PBE gives a neutral O self-interstitial (Oᵢ) in Li₆GeMoO₈ (P2, no. 3) (32-atom cell) a largest atomic shift in the host crystal of 0.650 Å.
PBEsol gives HfCoNiSi₂ (C2/m, no. 12) a formation energy from the elements of -0.8 eV atom⁻¹.